Within PBEsol, La substituting for Pu (6-fold site) in Pu5Os3 (C2/c) (1 in 20) is found to have a lattice constant a of 12.20 Å, a lattice constant b of 10.49 Å, a lattice constant c of 5.785 Å, a mean distance from the doped site to its 6 nearest neighbours of 3.028 Å and a change in volume per atom of 1.837 %. Within LDA, the (001) orthorhombic TeSe surface (P2₁2₁2₁) (thickness t = 11.0 Å) (remark: doubtful) is found to have a work function of 4.9 eV. Within HSE06, D019 Ti₃In (P6₃/mmc) (remark: doubtful: the average over energy may be far from the value at the Fermi level itself, and can even change the other way) is found to have a density of states within about 0.4 eV of the Fermi level of 0.672 states/eV per atom. Within r²SCAN, Sr incorporated on the K sublattice in cubic K₂HfTaO₆ (Fm3̄m) (1 in every 8 substituted) is found to have a density of states within about 0.4 eV of the Fermi level of 0.420 states/eV per atom. Within HSE06, the (112̄0) hexagonal Nb₄AuAlC₂ surface (P6̄m2) (thickness t = 7.8 Å) is found to have a work function of 3.6 eV. the (112̄0) trigonal MgCdZn₂Te₄ surface (P3m1) (thickness t = 4.4 Å) was studied in PBEsol, where its electron affinity equals 3.1 eV. N substituting for S (site 3 of 4) in Ca2GeS4 (P21) (1 in 16) was studied in HSE06, where its calculated widest gap near the Fermi level equals 2.460 eV, its calculated gap between filled and empty levels equals 2.460 eV, its net spin moment of the cell equals 1 μB and its largest spin moment on one atom equals 0.628 μB. Sb incorporated on the Te sublattice (site 3 of 3) in monoclinic Cu₂SiTe₃ (Cc) (1 in every 18 substituted) was studied in HSE06, where its substitution energy equals 1.4 eV. Within r²SCAN, monoclinic Ir₈SiGe₃ (Pm) is found to have a volume of 14 Å³/atom. monoclinic Mg₂MnIBr₅ (Cm) was studied in rVV10, where its calculated band gap equals 1.7 eV. hexagonal Ti₃Ir₂RhIn₃ (P6̄2m) was studied in rMS-RPBEl (remark: doubtful: the average over energy may be far from the value at the Fermi level itself, and can even change the other way), where its density of states within about 0.4 eV of the Fermi level equals 0.529 states/eV per atom. A neutral O vacancy defect (site 3 of 3) in orthorhombic MgSO₄ (Pmn2₁) (cell size N_atoms = 24) was studied in PBEsol+D3(BJ), where its calculated widest gap near the Fermi level equals 4.802 eV and its calculated gap between filled and empty levels equals 4.802 eV.